Task: estimate the HSEsol result for Ru replacing Ta in rhombohedral TaS2 (space group R-3m) (x_Ru = 25%).
Answer: total spin moment per cell 0.525 μB and largest local spin magnetic moment μ_spin 1.351 μB

Task: estimate the r2SCAN result for the (110) surface of MgPd2Zn (space group P4/mmm) (6.2 Å film).
Answer: surface energy σ 1.33 J/m^2

Task: estimate the r2SCAN+rVV10 result for tetragonal Zr2Ga (space group I4/mcm).
Answer: D(E) averaged from about 0.4 eV below to about 0.4 eV above EF 0.965 states/eV per atom

Q: What does r2SCAN give for W replacing Nb (next to 4 Mo and 4 Rh) in orthorhombic Nb4Mo3Rh (space group Pmmm) (1 of 16 replaced)?
A: The D(E) averaged from about 0.4 eV below to about 0.4 eV above EF is 0.649 states/eV per atom.

Task: estimate the r2SCAN+D3(BJ) result for a nanosheet of rhombohedral Po2Bi2S (space group R-3m) (1L nanosheet).
Answer: cleavage energy 0.36 J/m^2

Task: estimate the r2SCAN result for the (010) surface of NbV2C (space group Cmcm) (4.4 Å film).
Answer: workfunction 3.86 eV

Q: What does r2SCAN give for Zn replacing Sn in orthorhombic Ca2SnO4 (space group Pbam) (1 of 4 replaced)?
A: The calculated maximum gap around the Fermi energy is 2.759 eV and the calculated ε(lowest unoccupied) − ε(highest occupied) is 0.000 eV.
When undoped Ca2SnO4 (Pbam) is measured, the band gap is 5.05 eV.

Task: estimate the r2SCAN+D3(BJ)-ATM result for neutral antisite Se on the S sublattice (site 2 of 2) in monoclinic Cd5ZnS2Se4 (space group Cm) (36-atom host supercell, chemical potentials taken from the elemental phases).
Answer: formation enthalpy 0.25 eV

Q: What does BEEF-vdW give for a monoclinic La6NO5(010) slab (space group C2/m) (slab thickness = 10.9 Å)?
A: The workfunction is 2.85 eV.

Task: estimate the PBEsol result for a neutral vacant Pd site (site 1 of 3) in monoclinic Ba2SrPd9 (space group C2/m) (36-atom host supercell, chemical potentials taken from the elemental phases) (remark: doubtful: it relaxed to a cell whose proportions differ from the given one's by over 8%).
Answer: formation enthalpy 1.35 eV

Task: estimate the r2SCAN+rVV10 result for Ru replacing Fe in monoclinic FeSb4 (space group C2) (1 of 6 replaced).
Answer: substitutional energy -1.10 eV

Q: What does HSE06 give for W replacing Ta (site 2 of 2) in triclinic Ta3Ti2VC6 (space group P-1) (1 of 6 replaced)?
A: The substitutional energy is 1.68 eV.

Q: What does PBEsol give for a tetragonal TiTaIr2(110) slab (space group P4/mmm) (slab thickness = 8.2 Å)?
A: The D(E) averaged from about 0.2 eV below to about 0.2 eV above EF is 0.876 states/eV per atom.

Task: estimate the PBEsol result for hexagonal Sc4GeN3 (space group P63/mmc).
Answer: D(E) averaged from about 0.4 eV below to about 0.4 eV above EF 0.177 states/eV per atom, polycrystalline shear modulus in the Voigt-Reuss-Hill approximation 118.0 GPa, Young's modulus (Voigt–Reuss–Hill average) 284.2 GPa, elastic stiffness constant C11 324.3 GPa, elastic stiffness constant C12 85.32 GPa and elastic stiffness constant C13 78.13 GPa

Task: estimate the r2SCAN result for monoclinic FeCoPd2Ni5 (space group Cm).
Answer: net magnetization 1.03 Bohr magnetons per atom

Q: What does HSE06 give for monoclinic Y3Sc4AlN8 (space group P2)?
A: The calculated maximum gap around the Fermi energy is 1.153 eV and the calculated ε(lowest unoccupied) − ε(highest occupied) is 1.153 eV.

Q: What does SCAN give for monoclinic KSnFBr2 (space group P21/m) (remark: doubtful: it includes the strain energy of another functional's geometry)?
A: The formation energy from the elements is -1.86 eV per atom.

Q: What does SevenNet-l3i5 (machine-learned potential) give for neutral antisite Cu on the Al sublattice (site 3 of 4) in tetragonal CuAl7 (space group P4/mmm) (32-atom simulation cell, Al-rich chemical potentials)?
A: The formation enthalpy is -0.12 eV.

Task: estimate the r2SCAN result for a rhombohedral Ge2Te3(11-20) slab (space group R-3m) (slab thickness = 8.1 Å) (remark: doubtful: this method may have relaxed the cell to another structure than the given one).
Answer: E_vac − E_VBM 4.57 eV

Task: estimate the r2SCAN result for Bi replacing Sb (8-fold site) in tetragonal Nb2AlSb3 (space group P-4m2) (1 of 24 replaced).
Answer: D(E) averaged from about 0.4 eV below to about 0.4 eV above EF 0.255 states/eV per atom

Task: estimate the PBEsol result for monoclinic TiTa2C2 (space group C2/c).
Answer: Debye temperature from elastic wave velocities 446.8 K

Task: estimate the HSE06 result for monoclinic Mg2Cu2HfSiO8 (space group C2/m) (remark: doubtful: it includes the strain energy of another functional's geometry).
Answer: enthalpy of mixing ΔH_mix from the Imma end members MgCuHfO4 and MgCuSiO4 40.03 meV per atom

Q: What does PET-OMat-S (machine-learned potential) give for neutral antisite Mo on the S sublattice (site 4 of 8) in trigonal ZrNb2MoS8 (space group P3m1) (36-atom host supercell, chemical potentials taken from the elemental phases) (remark: doubtful: it includes the strain energy of another functional's geometry)?
A: The formation enthalpy is 3.29 eV.

Q: What does r2SCAN give for a neutral vacant Bi site in trigonal KBiS2 (space group P-3m1) (supercell size: 36 atoms) (remark: doubtful: the moment doesn't fit the electron count, so bands are partly filled on this k-mesh)?
A: The total spin moment per cell is 2.755 μB and the largest local spin magnetic moment μ_spin is 0.124 μB.